First-principles data

We ran DFT-HSE06 on V2AlC MAX phase (-1% uniaxial strain along [11-20]) and found that its atomic volume is 11.5 A^3/atom.

We ran r²SCAN-L on TlP (I4/m, no. 87) (at 1 GPa) and found that its atomic volume is 26.6 A^3/atom.

When SiGe (Pmma) (+4.5% biaxial strain in the (010) plane) is calculated with PET-OMat-S (machine-learned potential), the atomic volume is 23.6 A^3/atom.

We ran PET-OMat-S (machine-learned potential) on VMn3In2C2 (P3m1, no. 156) and found that its atomic volume is 12.9 A^3/atom.